Calculated properties

Crystal & Space group & Method & Result \\
\hline
Gd2H2IBr3 & P3m1 & r2SCAN+rVV10 & electron density-of-states effective mass 24 m0; effective conduction band density of states (300 K) 2.9e+21 cm⁻³; separation between the lowest conduction band and the next one of the same spin 0.00 eV; hole mass 2.3 m0; effective hole mass for density of states calculations 4.7 m0; VB effective density of states at 300 K 2.6e+20 cm⁻³ \\
cubic Hg3MgTe4 & P-43m & r2SCAN+rVV10 & electron density-of-states effective mass 0.042 m0; effective conduction band density of states (300 K) 2.1e+17 cm⁻³; ΔE to next CB 1.53 eV; hole mass 0.58 m0; effective hole mass for density of states calculations 1.7 m0; VB effective density of states at 300 K 5.6e+19 cm⁻³ \\
rhombohedral AuNa2Rb3Sb2 & R-3m & r2SCAN+rVV10 & electron density-of-states effective mass 0.22 m0; effective conduction band density of states (300 K) 2.7e+18 cm⁻³; ΔE to next CB 0.67 eV; hole mass 0.81 m0; effective hole mass for density of states calculations 1.3 m0; VB effective density of states at 300 K 3.6e+19 cm⁻³ \\
In6PoO12 & R-3 & r²SCAN & electron density-of-states effective mass 0.21 m0; effective conduction band density of states (300 K) 2.3e+18 cm⁻³; ΔE to next CB 2.97 eV; hole mass 13 m0; effective hole mass for density of states calculations 29 m0; VB effective density of states at 300 K 3.8e+21 cm⁻³ \\
Pb4Y3BiO14 & R-3m & r²SCAN & electron density-of-states effective mass 0.58 m0; effective conduction band density of states (300 K) 1.1e+19 cm⁻³; ΔE to next CB 1.88 eV; hole mass 1.7 m0; effective hole mass for density of states calculations 3.8 m0; VB effective density of states at 300 K 1.8e+20 cm⁻³ \\
monoclinic Cu2VO7P & Cm & r²SCAN & electron density-of-states effective mass 9.4 m0; effective conduction band density of states (300 K) 7.3e+20 cm⁻³; separation between the lowest conduction band and the next one of the same spin 0.07 eV; hole mass 6.4 m0; effective hole mass for density of states calculations 13 m0; VB effective density of states at 300 K 1.1e+21 cm⁻³ \\
triclinic CaCu2P4O14 & P-1 & r²SCAN & electron density-of-states effective mass 12 m0; effective conduction band density of states (300 K) 1.1e+21 cm⁻³; ΔE to next CB 0.00 eV; hole mass 8.8 m0; effective hole mass for density of states calculations 6.4 m0; VB effective density of states at 300 K 4.1e+20 cm⁻³ \\
monoclinic Sc2CeK2Se6 & C2/m & r2SCAN+rVV10 & electron density-of-states effective mass 35 m0; effective conduction band density of states (300 K) 5.1e+21 cm⁻³; ΔE to next CB 0.16 eV; hole mass 1.1 m0; effective hole mass for density of states calculations 2.2 m0; VB effective density of states at 300 K 8e+19 cm⁻³ \\
monoclinic HfPbSi2O7 & C2 & r²SCAN & electron density-of-states effective mass 1.3 m0; effective conduction band density of states (300 K) 3.8e+19 cm⁻³; ΔE to next CB 1.18 eV; hole mass 2.3 m0; effective hole mass for density of states calculations 4.5 m0; VB effective density of states at 300 K 2.4e+20 cm⁻³ \\
tetragonal NbK2OF5 & I4 & r²SCAN & electron density-of-states effective mass 24 m0; effective conduction band density of states (300 K) 3e+21 cm⁻³; ΔE to next CB 0.75 eV; effective hole mass for density of states calculations 46 m0; VB effective density of states at 300 K 7.9e+21 cm⁻³; energy separation between the two highest valence bands 0.12 eV \\
tetragonal PtRb2O2 & I4/mmm & r²SCAN & electron density-of-states effective mass 19 m0; effective conduction band density of states (300 K) 2.1e+21 cm⁻³; separation between the lowest conduction band and the next one of the same spin 0.00 eV; hole mass 10 m0; effective hole mass for density of states calculations 13 m0; VB effective density of states at 300 K 1.1e+21 cm⁻³ \\
tetragonal AuRb2Br7 & I4/mmm & r2SCAN+rVV10 & electron density-of-states effective mass 1.4 m0; effective conduction band density of states (300 K) 4e+19 cm⁻³; ΔE to next CB 0.69 eV; hole mass 0.51 m0; effective hole mass for density of states calculations 4.5 m0; VB effective density of states at 300 K 2.4e+20 cm⁻³ \\
orthorhombic ZrBa3F10 & Cmcm & r²SCAN & electron density-of-states effective mass 11 m0; effective conduction band density of states (300 K) 9.6e+20 cm⁻³; ΔE to next CB 0.00 eV; hole mass 14 m0; effective hole mass for density of states calculations 12 m0; VB effective density of states at 300 K 1.1e+21 cm⁻³ \\
triclinic C14H14N2O5 & P-1 & r2SCAN+rVV10 & electron density-of-states effective mass 5.4 m0; effective conduction band density of states (300 K) 3.1e+20 cm⁻³; ΔE to next CB 0.20 eV; hole mass 5.7 m0; effective hole mass for density of states calculations 5.1 m0; VB effective density of states at 300 K 2.9e+20 cm⁻³ \\
monoclinic AmUSr2O6 & P2_1/c & r2SCAN+U & electron density-of-states effective mass 3.3 m0; effective conduction band density of states (300 K) 1.5e+20 cm⁻³; separation between the lowest conduction band and the next one of the same spin 0.00 eV; separation between Ec↑ and Ec↓ 1.49 eV; hole mass 12 m0; effective hole mass for density of states calculations 9.5 m0 \\
caledonite Pb5Cu2(CO3)(SO4)3(OH)6 & - & r2SCAN+rVV10 & electron density-of-states effective mass 10 m0; effective conduction band density of states (300 K) 8.4e+20 cm⁻³; separation between the lowest conduction band and the next one of the same spin 0.00 eV; hole mass 6.4 m0; effective hole mass for density of states calculations 6.6 m0; VB effective density of states at 300 K 4.2e+20 cm⁻³ \\